Calculations on KTlBr2 (P-3m1) with PET-MAD-S 1.6 (machine-learned potential) yield a lowest optical phonon at the zone centre (negative if imaginary) of 36.84 cm⁻¹.
With PBE+D3, we obtain for orthorhombic MgZnO$_{2}$ (Cmmm) (under biaxial strain of -1.6% in the (001) plane) a lowest optical phonon at the zone centre (negative if imaginary) of 15.90 cm⁻¹.
With PET-OMAD-S (machine-learned potential), we obtain for TaNbSe5 (Pm) a lowest optical phonon at the zone centre (negative if imaginary) of 21.80 cm⁻¹.
With WC, we obtain for TiMoN2 (P-6m2) (on the lattice of HfMoN2) a lowest optical phonon at the zone centre (negative if imaginary) of 112.2 cm⁻¹.
With DFT-PBEsol, we obtain for orthorhombic tridymite (silicon(IV) oxide) (C222$_{1}$) ((001) plane strained biaxially by +1.5%, remaining dimensions unchanged) a lowest optical phonon at the zone centre (negative if imaginary) of 42.74 cm⁻¹, a mean electronic relative permittivity of 2.183 and a long-wavelength refractive index (mean over directions) of 1.477. As measured, unstrained SiO2 (phase not stated) has an electronic permittivity of 2.3 (from n squared). As measured, unstrained SiO2 (quartz, P3121) has a refractive index of 1.553 (at 589.3 nm, 293 K).
Calculations on rhombohedral MoW$_{3}$S$_{8}$ (R3m) (under biaxial strain of -2.25% in the (0001) plane) with PBE+D3(BJ) yield a lowest optical phonon at the zone centre (negative if imaginary) of 137.9 cm⁻¹, a mean electronic relative permittivity of 11.84 and a long-wavelength refractive index (mean over directions) of 3.442.
Calculations on rhombohedral ScCdInO$_{4}$ (R3m) with DFT (LDA) yield a lowest optical phonon at the zone centre (negative if imaginary) of 56.93 cm⁻¹.
With DFT-PBEsol, we obtain for trigonal Ge$_{7}$Si (P3m1) (under biaxial strain of +3% in the (0001) plane) a lowest optical phonon at the zone centre (negative if imaginary) of 48.33 cm⁻¹.
With MACE-MPA-0+D3(BJ) (machine-learned potential), we obtain for SiSe2 (I-42d) (on the lattice of SiS2) a lowest optical phonon at the zone centre (negative if imaginary) of 98.76 cm⁻¹.
With DFT-PBE, we obtain for orthorhombic InAl$_{2}$P$_{3}$ (Pmm2) (under biaxial strain of -1.2% in the (010) plane) a lowest optical phonon at the zone centre (negative if imaginary) of 55.64 cm⁻¹, a mean electronic relative permittivity of 8.936 and a long-wavelength refractive index (mean over directions) of 2.989.
Calculations on hexagonal CoPt (P6$_{3}$/mmc) with DFT-PBEsol yield a lowest optical phonon at the zone centre (negative if imaginary) of 72.16 cm⁻¹.
With DFT-PBEsol, we obtain for fluorite-type Al2Cu (Fm-3m) (-1.5% biaxial strain in the (001) plane) a lowest optical phonon at the zone centre (negative if imaginary) of 270.6 cm⁻¹.
With DFT-PBE, we obtain for CaGa2P2 (P63/mmc) (+0.8% biaxial strain in the (0001) plane) a lowest optical phonon at the zone centre (negative if imaginary) of 55.96 cm⁻¹.
Calculations on cubic MgV$_{4}$O$_{8}$ (F$\bar{4}$3m) with MACE-MPA-0 (machine-learned potential) yield a lowest optical phonon at the zone centre (negative if imaginary) of -355.9 cm⁻¹.
Calculations on a 2D sheet of niobium(IV) sulfide (biaxial in-plane strain ε = +3%) with DFT-PBE yield a lowest optical phonon at the zone centre (negative if imaginary) of 185.2 cm⁻¹.
With DFT-PBEsol, we obtain for trigonal MgSiNSb (P3m1) a lowest optical phonon at the zone centre (negative if imaginary) of 111.0 cm⁻¹.
With PET-OMAD-S (machine-learned potential), we obtain for Li2IrZn (F-43m) a lowest optical phonon at the zone centre (negative if imaginary) of 170.4 cm⁻¹.
With PET-MAD-S 1.6 (machine-learned potential), we obtain for tetragonal Ti$_{2}$HfCN$_{2}$ (I4/mmm) a lowest optical phonon at the zone centre (negative if imaginary) of 162.1 cm⁻¹.
Calculations on B1 lanthanum monophosphide (under biaxial strain of +1.2% in the (001) plane) with DFT-PBEsol yield a lowest optical phonon at the zone centre (negative if imaginary) of 152.0 cm⁻¹.
With DFT-r2SCAN, we obtain for orthorhombic CsNO (Amm2) a lowest optical phonon at the zone centre (negative if imaginary) of 104.8 cm⁻¹.
With PET-MAD-S 1.6 (machine-learned potential), we obtain for trigonal InAlPSb (P3m1) a lowest optical phonon at the zone centre (negative if imaginary) of 50.69 cm⁻¹.
Calculations on rhombohedral K$_{2}$CdSe$_{2}$O$_{6}$ (R$\bar{3}$m) (under biaxial strain of +1% in the (0001) plane) with DFT-PBE yield a lowest optical phonon at the zone centre (negative if imaginary) of -36.14 cm⁻¹, a mean electronic relative permittivity of 3.145, a long-wavelength refractive index (mean over directions) of 1.773 and a birefringence (extraordinary less ordinary index) of -0.222.
With DFT-PBEsol, we obtain for tetragonal CsLiNb$_{2}$O$_{6}$ (P4/mmm) a lowest optical phonon at the zone centre (negative if imaginary) of -258.6 cm⁻¹, a mean electronic relative permittivity of 7.008 and a long-wavelength refractive index (mean over directions) of 2.647.
With DFT-PBEsol, we obtain for FePI (Pmn21) (-2% uniaxial strain along [010]) a lowest optical phonon at the zone centre (negative if imaginary) of 119.5 cm⁻¹.
With PET-OMat-S (machine-learned potential), we obtain for trigonal YAlP$_{2}$ (P3m1) a lowest optical phonon at the zone centre (negative if imaginary) of 46.63 cm⁻¹.
With GFN1-xTB (tight binding), we obtain for 1T-titanium(IV) selenide (at 6 GPa) (remark: doubtful: it relaxed to a cell whose proportions differ from the given one's by over 8%) a lowest optical phonon at the zone centre (negative if imaginary) of 139.6 cm⁻¹.
Calculations on trigonal Zn$_{4}$SSe$_{2}$Te (P3m1) with SevenNet-0 (machine-learned potential) yield a lowest optical phonon at the zone centre (negative if imaginary) of 35.60 cm⁻¹.
With DFT (LDA), we obtain for GeZrO4 (Cmmm) a lowest optical phonon at the zone centre (negative if imaginary) of 117.3 cm⁻¹, a mean electronic relative permittivity of 4.864 and a long-wavelength refractive index (mean over directions) of 2.205.
Calculations on rock-salt calcium monoselenide (uniaxial [111] strain of +2.4%) with DFT (LDA) yield a lowest optical phonon at the zone centre (negative if imaginary) of 185.6 cm⁻¹, a mean electronic relative permittivity of 6.013, a long-wavelength refractive index (mean over directions) of 2.452 and a birefringence (extraordinary less ordinary index) of 0.009. Experiment gives unstrained CaSe (Fm-3m) a refractive index of 2.292 (at 555 nm). Experiment gives unstrained CaSe (rock-salt, Fm-3m) an electronic permittivity of 5.1.
Calculations on NaTl-type LiZn (Fd-3m) with MACE-MPA-0 (machine-learned potential) yield a lowest optical phonon at the zone centre (negative if imaginary) of 134.3 cm⁻¹.
Calculations on monoclinic HfPtS$_{2}$Se$_{2}$ (Pm) (uniaxial [010] strain of -3%) with r2SCAN+rVV10 yield a lowest optical phonon at the zone centre (negative if imaginary) of 71.90 cm⁻¹.
Calculations on stannite copper cadmium tin selenide ((001) plane strained biaxially by -2.4%, remaining dimensions unchanged) with DFT-r2SCAN yield a lowest optical phonon at the zone centre (negative if imaginary) of 40.70 cm⁻¹.